Simulation summary

[Ba(C2O4)(H2O)8] in water, tricapped trigonal prismatic, singlet, ligand bound by 1 carboxyl O; ligand, in any protonation state: oxalate; ωB97M-V/SMD//B3LYP-D4 with no outer waters; total IAO charge on the oxalate ligand: -1.76 e; charge of the most positive hydrogen atom in the intrinsic atomic orbital basis: 0.423 e